a-InGaZnO<sub>4</sub> (low density, 5.24 g/cc), H atom (neighbours In at 1.79 Å (which has 5 O), In at 1.92 Å (4 O); nearest O at 2.35 and 2.37 Å) at interstitial H (charge -1; as H on metal; nearest metals In at 1.8 Å, In at 1.9 Å, Zn at 2.6 Å, Ga at 2.8 Å and In at 3.4 Å) | LAK on r2SCAN geometries (remark: such values missed their lab check, which had only other elements; a learned potential made the glass; usually not the lowest form at this charge; includes a lasting rearrangement of the glass) | ²H quadrupolar coupling constant (C_Q) 0.060 MHz | η (EFG) 0.44
amorphous oxide with a metal composition of In:Ga:Zn = 1:3:2, H atom (neighbours Ga at 1.55 Å (which has 3 O); nearest O at 2.48 and 2.64 Å) at an O vacancy holding one H (charge -1; as H on metal; the missing O was bonded to 3 Ga; nearest metals Ga at 1.4 Å, In at 2.1 Å, Zn at 2.4 Å, Ga at 3.3 Å and Ga at 3.4 Å) | HSE06 on r2SCAN geometries (remark: such values missed their lab check, which had only other elements; a learned potential made the glass; metals trap two of the electrons, and in HSE06 such forms are almost never as stable as charge +1) | ²H quadrupolar coupling constant (C_Q) 0.075 MHz | η (EFG) 0.09
amorphous oxide of In and Zn in the atomic ratio 1:1, H atom (of a hydroxyl; nearest O at 1.023 and 1.48 Å; its O has Zn at 1.99 Å (which has 4 O), In at 2.20 Å (6 O), In at 2.27 Å (6 O)) at interstitial H (charge -1; as a hydroxyl; nearest metals Zn at 2.0 Å, In at 2.4 Å, In at 2.7 Å, In at 2.7 Å and In at 3.0 Å) | HSE06 on r2SCAN geometries (remark: such values missed their lab check, which had only other elements; a learned potential made the glass; metals trap two of the electrons, and in HSE06 such forms are almost never as stable as charge +1) | ²H quadrupolar coupling constant (C_Q) 0.143 MHz | η (EFG) 0.20
amorphous oxide of In and Ga in the atomic ratio 1:1, H atom (neighbours Ga at 1.60 Å (which has 3 O), In at 1.92 Å (5 O); nearest O at 2.37 and 2.51 Å) at interstitial H (charge -1; as H on metal; nearest metals Ga at 1.6 Å, In at 1.9 Å, Ga at 2.7 Å, In at 2.9 Å and Ga at 3.0 Å) | LAK on r2SCAN geometries (remark: such values missed their lab check, which had only other elements; a learned potential made the glass; usually not the lowest form at this charge) | ²H quadrupolar coupling constant (C_Q) 0.105 MHz | η (EFG) 0.04
amorphous oxide of In and Ga in the atomic ratio 2:1, H atom (neighbours In at 1.91 Å (which has 4 O), In at 1.93 Å (6 O); nearest O at 2.54 and 2.57 Å) at interstitial H (charge -1; as H on metal; nearest metals In at 1.9 Å, In at 1.9 Å, Ga at 2.5 Å, Ga at 2.6 Å and In at 3.2 Å) | HSE06 on r2SCAN geometries (remark: such values missed their lab check, which had only other elements; a learned potential made the glass; usually not the lowest form at this charge; includes a lasting rearrangement of the glass) | ²H quadrupolar coupling constant (C_Q) 0.036 MHz | η (EFG) 0.75
amorphous oxide of In and Ga in the atomic ratio 3:1, H atom (neighbours In at 1.88 Å (which has 5 O), In at 2.16 Å (5 O), In at 2.44 Å (5 O); nearest O at 2.55 and 2.58 Å) at an O vacancy holding one H (charge +1; as H on metal; the missing O was bonded to 4 In; nearest metals In at 2.0 Å, In at 2.4 Å, In at 2.5 Å, In at 2.6 Å and In at 3.2 Å) | r²SCAN (remark: such values missed their lab check, which had only other elements; a learned potential made the glass; the sign means little, as η is near 1) | ²H quadrupolar coupling constant (C_Q) -0.026 MHz | η (EFG) 0.93
am-In<sub>2</sub>O<sub>3</sub>, H atom (of a hydroxyl; nearest O at 1.001 and 1.64 Å; its O has In at 2.18 Å (which has 5 O), In at 2.19 Å (5 O), In at 2.29 Å (7 O)) at interstitial H (charge +1; as a hydroxyl; nearest metals In at 2.5 Å, In at 2.5 Å, In at 2.7 Å, In at 2.8 Å and In at 2.9 Å) | r²SCAN (remark: such values missed their lab check, which had only other elements; a learned potential made the glass) | ²H quadrupolar coupling constant (C_Q) 0.185 MHz | η (EFG) 0.06
amorphous oxide with a metal composition of In:Ga:Zn = 2:1:1, H atom (of a hydroxyl; nearest O at 0.992 and 1.74 Å; its O has Ga at 1.95 Å (which has 4 O), Zn at 2.08 Å (4 O), Zn at 2.10 Å (5 O)) at interstitial H (charge -1; as a hydroxyl; nearest metals Ga at 2.3 Å, Ga at 2.4 Å, Zn at 2.6 Å, Zn at 2.6 Å and Zn at 2.6 Å) | HSE06 on r2SCAN geometries (remark: such values missed their lab check, which had only other elements; a learned potential made the glass; it may ionize in a larger cell; metals trap two of the electrons, and in HSE06 such forms are almost never as stable as charge +1) | ²H quadrupolar coupling constant (C_Q) 0.210 MHz | η (EFG) 0.08
amorphous In-Zn oxide (In:Zn = 1:3), H atom (neighbours Zn at 1.59 Å (which has 3 O), Zn at 1.72 Å (4 O); nearest O at 2.71 and 2.73 Å; H at 2.17 Å) at an O vacancy holding two H (charge 0; as two H on metals; the missing O was bonded to 2 In and 2 Zn; nearest metals Zn at 1.9 Å, Zn at 2.3 Å, In at 2.4 Å, In at 2.6 Å and Zn at 2.7 Å) | LAK on r2SCAN geometries (remark: such values missed their lab check, which had only other elements; a learned potential made the glass; includes a lasting rearrangement of the glass; the sign means little, as η is near 1) | ²H quadrupolar coupling constant (C_Q) 0.052 MHz | η (EFG) 0.92
amorphous oxide of Ga and Zn in the atomic ratio 1:1, H atom (of a hydroxyl; nearest O at 0.974 and 1.91 Å; its O has Ga at 1.97 Å (which has 5 O), Zn at 2.04 Å (5 O)) at interstitial H (charge -1; as a hydroxyl; nearest metals Ga at 2.4 Å, Zn at 2.4 Å, Ga at 2.7 Å, Ga at 2.8 Å and Ga at 2.8 Å) | LAK on r2SCAN geometries (remark: such values missed their lab check, which had only other elements; a learned potential made the glass; metals trap two of the electrons, and in HSE06 such forms are almost never as stable as charge +1; includes a lasting rearrangement of the glass) | ²H quadrupolar coupling constant (C_Q) 0.258 MHz | η (EFG) 0.10
amorphous oxide with a metal composition of In:Ga:Zn = 4:2:3, H atom (neighbours Ga at 1.57 Å (which has 3 O), Zn at 2.13 Å (3 O); nearest O at 2.52 and 2.53 Å) at an O vacancy holding one H (charge -1; as H on metal; the missing O was bonded to 1 In, 1 Ga and 1 Zn; nearest metals Zn at 1.8 Å, In at 1.8 Å, In at 2.8 Å, In at 2.9 Å and Ga at 3.1 Å) | r²SCAN (remark: such values missed their lab check, which had only other elements; a learned potential made the glass; metals trap two of the electrons, and in HSE06 such forms are almost never as stable as charge +1) | ²H quadrupolar coupling constant (C_Q) 0.073 MHz | η (EFG) 0.12
amorphous In-Ga-Zn oxide (In:Ga:Zn = 4:1:1), H atom (neighbours In at 2.02 Å (which has 5 O), In at 2.14 Å (5 O), In at 2.30 Å (5 O); nearest O at 2.47 and 2.59 Å) at an O vacancy holding one H (charge +1; as H on metal; the missing O was bonded to 3 In and 1 Ga; nearest metals In at 2.2 Å, In at 2.2 Å, In at 2.3 Å, Ga at 2.4 Å and In at 3.1 Å) | r²SCAN (remark: such values missed their lab check, which had only other elements; a learned potential made the glass) | ²H quadrupolar coupling constant (C_Q) 0.024 MHz | η (EFG) 0.52
amorphous oxide with a metal composition of In:Ga:Zn = 3:1:2, H atom (neighbours In at 1.96 Å (which has 5 O), In at 2.00 Å (5 O); nearest O at 2.73 and 2.89 Å) at an O vacancy holding one H (charge -1; as H on metal; the missing O was bonded to 3 In; nearest metals In at 1.5 Å, In at 2.2 Å, Ga at 2.5 Å, In at 2.7 Å and In at 3.5 Å) | r²SCAN (remark: such values missed their lab check, which had only other elements; a learned potential made the glass; it may ionize in a larger cell; metals trap two of the electrons, and in HSE06 such forms are almost never as stable as charge +1; includes a lasting rearrangement of the glass) | ²H quadrupolar coupling constant (C_Q) 0.052 MHz | η (EFG) 0.12
amorphous oxide of In and Zn in the atomic ratio 2:1, H atom (neighbours Zn at 1.63 Å (which has 3 O), In at 2.09 Å (5 O); nearest O at 2.49 and 2.63 Å) at interstitial H (charge -1; as H on metal; nearest metals Zn at 1.6 Å, In at 2.1 Å, In at 3.1 Å, In at 3.6 Å and Zn at 3.6 Å) | r²SCAN (remark: such values missed their lab check, which had only other elements; a learned potential made the glass; usually not the lowest form at this charge) | ²H quadrupolar coupling constant (C_Q) 0.054 MHz | η (EFG) 0.40
amorphous In-Ga-Zn oxide (In:Ga:Zn = 1:1:4), H atom (of a hydroxyl; nearest O at 1.011 and 1.57 Å; its O has Zn at 2.01 Å (which has 4 O), Zn at 2.12 Å (4 O), In at 2.14 Å (5 O)) at interstitial H (charge +1; as a hydroxyl; nearest metals Zn at 2.3 Å, Zn at 2.4 Å, Zn at 2.4 Å, In at 2.5 Å and Zn at 2.6 Å) | LAK on r2SCAN geometries (remark: such values missed their lab check, which had only other elements; a learned potential made the glass; includes a lasting rearrangement of the glass) | ²H quadrupolar coupling constant (C_Q) 0.161 MHz | η (EFG) 0.07
amorphous In-Ga-Zn oxide (In:Ga:Zn = 10:1:1), H atom (neighbours In at 1.85 Å (which has 3 O), In at 1.95 Å (4 O); nearest O at 2.51 and 2.51 Å) at an O vacancy holding two H (charge 0; as two H on metals; the missing O was bonded to 3 In; nearest metals In at 1.7 Å, In at 2.3 Å, In at 2.3 Å, In at 3.1 Å and In at 3.6 Å) | HSE06 on r2SCAN geometries (remark: such values missed their lab check, which had only other elements; a learned potential made the glass) | ²H quadrupolar coupling constant (C_Q) 0.049 MHz | η (EFG) 0.25
amorphous oxide with a metal composition of In:Ga:Zn = 2:1:2, H atom (neighbours In at 1.89 Å (which has 5 O), In at 1.94 Å (4 O); nearest O at 2.62 and 2.94 Å) at an O vacancy holding two H (charge 0; as two H on metals; the missing O was bonded to 2 In and 2 Zn; nearest metals In at 2.2 Å, In at 2.2 Å, Zn at 2.6 Å, Zn at 3.1 Å and In at 3.7 Å) | LAK on r2SCAN geometries (remark: such values missed their lab check, which had only other elements; a learned potential made the glass) | ²H quadrupolar coupling constant (C_Q) 0.066 MHz | η (EFG) 0.09
amorphous oxide with a metal composition of In:Ga:Zn = 1:1:2, H atom (of a hydroxyl; nearest O at 0.975 and 2.00 Å; its O has Zn at 2.09 Å (which has 4 O), In at 2.32 Å (5 O)) at an O vacancy holding two H (charge +2; as one H on metal and a hydroxyl; the missing O was bonded to 3 In and 1 Zn; nearest metals Zn at 1.9 Å, In at 2.0 Å, In at 2.3 Å, In at 2.9 Å and Zn at 3.7 Å) | r²SCAN (remark: such values missed their lab check, which had only other elements; a learned potential made the glass) | ²H quadrupolar coupling constant (C_Q) 0.273 MHz | η (EFG) 0.03
amorphous oxide with a metal composition of In:Ga:Zn = 5:1:3, H atom (neighbours Ga at 1.72 Å (which has 3 O), Zn at 1.77 Å (3 O); nearest O at 2.77 and 2.86 Å) at an O vacancy holding one H (charge +1; as H on metal; the missing O was bonded to 1 Ga and 2 Zn; nearest metals Ga at 1.9 Å, Zn at 2.0 Å, Zn at 2.3 Å, In at 3.0 Å and Ga at 3.4 Å) | LAK on r2SCAN geometries (remark: such values missed their lab check, which had only other elements; a learned potential made the glass) | ²H quadrupolar coupling constant (C_Q) 0.061 MHz | η (EFG) 0.33
amorphous oxide with a metal composition of In:Ga:Zn = 3:1:1, H atom (neighbours In at 1.80 Å (which has 5 O), In at 1.97 Å (5 O), Zn at 2.13 Å (4 O); nearest O at 2.37 and 2.45 Å) at an O vacancy holding one H (charge +1; as H on metal; the missing O was bonded to 2 In and 1 Zn; nearest metals In at 1.8 Å, Zn at 1.9 Å, In at 2.1 Å, In at 3.3 Å and Zn at 3.4 Å) | LAK on r2SCAN geometries (remark: such values missed their lab check, which had only other elements; a learned potential made the glass; includes a lasting rearrangement of the glass) | ²H quadrupolar coupling constant (C_Q) 0.055 MHz | η (EFG) 0.24
amorphous In-Zn oxide (In:Zn = 1:5), H atom (neighbours Zn at 1.58 Å (which has 3 O), Zn at 1.90 Å (4 O); nearest O at 2.49 and 2.51 Å) at interstitial H (charge -1; as H on metal; nearest metals Zn at 1.6 Å, Zn at 1.9 Å, Zn at 2.4 Å, Zn at 2.4 Å and Zn at 2.9 Å) | LAK on r2SCAN geometries (remark: such values missed their lab check, which had only other elements; a learned potential made the glass; usually not the lowest form at this charge) | ²H quadrupolar coupling constant (C_Q) 0.067 MHz | η (EFG) 0.19
am-Ga<sub>2</sub>O<sub>3</sub>, H atom (neighbours Ga at 1.54 Å (which has 3 O); nearest O at 2.57 and 2.65 Å) at interstitial H (charge -1; as H on metal; nearest metals Ga at 1.5 Å, Ga at 2.7 Å, Ga at 2.9 Å, Ga at 3.1 Å and Ga at 3.4 Å) | HSE06 on r2SCAN geometries (remark: such values missed their lab check, which had only other elements; a learned potential made the glass; usually not the lowest form at this charge) | ²H quadrupolar coupling constant (C_Q) 0.080 MHz | η (EFG) 0.10
amorphous oxide with a metal composition of In:Ga:Zn = 5:1:6, H atom (of a hydroxyl; nearest O at 1.002 and 1.61 Å; its O has Zn at 2.14 Å (which has 4 O), In at 2.20 Å (6 O), In at 2.40 Å (6 O)) at interstitial H (charge -1; as a hydroxyl; nearest metals In at 2.2 Å, Zn at 2.4 Å, Zn at 2.5 Å, In at 2.5 Å and In at 2.9 Å) | r²SCAN (remark: such values missed their lab check, which had only other elements; a learned potential made the glass; metals trap two of the electrons, and in HSE06 such forms are almost never as stable as charge +1; includes a lasting rearrangement of the glass) | ²H quadrupolar coupling constant (C_Q) 0.185 MHz | η (EFG) 0.10
amorphous oxide of In and Ga in the atomic ratio 1:5, H atom (of a hydroxyl; nearest O at 0.965 and 2.31 Å; its O has Ga at 1.94 Å (which has 5 O), In at 2.18 Å (5 O)) at interstitial H (charge -1; as a hydroxyl; nearest metals Ga at 2.4 Å, Ga at 2.7 Å, In at 2.7 Å, Ga at 2.9 Å and Ga at 3.6 Å) | HSE06 on r2SCAN geometries (remark: such values missed their lab check, which had only other elements; a learned potential made the glass; metals trap two of the electrons, and in HSE06 such forms are almost never as stable as charge +1; includes a lasting rearrangement of the glass) | ²H quadrupolar coupling constant (C_Q) 0.305 MHz | η (EFG) 0.06